DFT results

compound	symmetry	system	method	remark	result
CaCo2Si2	I4/mmm	(110) top surface, current in that plane and perpendicular to [1-10], single crystal with fully diffuse surfaces	r2SCAN + a Boltzmann size-effect model	not checked against measurements; its bulk resistivity comes from a calculation that missed its lab check	resistivity at 295 K for a film thickness of 5 nm 18.7 micro-ohm cm; resistivity at 295 K for a film thickness of 10 nm 13.7 micro-ohm cm; resistivity at 295 K for a film thickness of 20 nm 10.9 micro-ohm cm
hydroxylated α-Al2O3(0001), with 15.3 bridging OH per nm²	-	C atom (in a molecule with no bond to the surface; bonded to 3 H and C; one of 2 alike) of intact adsorbed iPrOH, coverage 0.73 per nm²	r2SCAN ΔSCF on r2SCAN+rVV10 geometries	not checked against measurements	core-level C 1s binding-energy shift (relative to C bonded to 3 H and C in gaseous iPrOH) -0.95 eV; initial-state part of the C 1s shift (relative to C bonded to 3 H and C in gaseous iPrOH) -0.02 eV; final-state (screening) part of the C 1s shift (relative to C bonded to 3 H and C in gaseous iPrOH) -0.93 eV
gas-phase electron-impact dissociative ionization CH2Cl + e⁻ → H⁺ + CHCl + 2e⁻	-	-	ωB97M-V//ωB97X-D3(BJ)	not checked against measurements; a ground state's spin is unsure	thermodynamic threshold energy at 0 K 17.75 eV
amorphous Ta2O5 with 4.7 OH/nm²	-	reaction SiMe2(NMe2)2 → SiC6H18N2(H)* (in which the surface's O-H bond parts, with what it took from the surface in brackets; SiMe2(NMe2)2 = bis(dimethylamino)dimethylsilane), supercell area 1.27 nm², p_gas = 10 Pa	transition-state theory on ωB97M-V//r2SCAN+rVV10	r2SCAN+rVV10 missed its lab check on sticking probabilities; no saddle was found; one patch of a glass that a learned potential made; the product can fall back, so it assumes a further step that takes 1 s; the slab has a lower form	log10 of the net turnover frequency in s⁻¹ at 150 °C, neglecting competing reactions 2.9; log10 of the net turnover frequency in s⁻¹ at 250 °C, neglecting competing reactions -0.5; log10 of the net turnover frequency in s⁻¹ at 350 °C, neglecting competing reactions -2.8; log10 of the net turnover frequency in s⁻¹ at 450 °C, neglecting competing reactions -4.4